First-principles data

crystal	case	theory	remark	harmonic wavenumber [cm-1]
baddeleyite (zirconia)	Hf atom occupying a Zr lattice site next to a N atom occupying an O lattice site (HfZr–NO), charge +2, at a 3-fold site of O, C1 symmetry, local vibrational mode: the only one, mainly a stretch of O-N	RPBE at r2SCAN's lattice	its lab check passed, but had no case like this	976
β-Si₃N₄(0001) (NH₂: 6.0 nm⁻², NH: 6.0 nm⁻²)	band of the N-H stretch of hydrogen-bonded NH bonded to two Si (the higher in wavenumber of 2 such; one mode per cell) at the reacting site after the step N-H* + SiHCl3 → N-SiHCl2* + HCl, computational cell 1.5 nm² in area	rev-vdW-DF2	such values missed their lab check in r2SCAN+rVV10; the product may have lower forms	3170